First-principles data

1. Hf2Co4Ga3 [C2/m], (010) surface, 8.6 Å film: r2SCAN magnetization M 0.44 Bohr magnetons per atom